Q: What does HSE06 give for a Si vacancy close to the SiO2/4H-SiC interface, SiO2 covering both polar faces of the 4H-SiC (SiO2 on carbon-face (000-1) 4H-SiC, site in the SiC 3.8 Å away from interface 2, with 4 nearest-neighbour C) (remark: one site in one model; the defect moves or rebonds away from this site; this method missed its lab check; includes rebonding)?
A: The vertical (+1 → 0) level relative to the valence band maximum of 4H-SiC is 2.73 eV, the reorganisation energy released in charge state 0 after vertical charge transition from +1 is 0.74 eV, the vertical (0 → +1) level relative to the valence band maximum of 4H-SiC is 1.25 eV, the reorganisation energy released in charge state +1 after vertical charge transition from 0 is 0.73 eV and the configuration coordinate displacement ΔQ for the +1/0 transition is 11.1 amu^½ Å.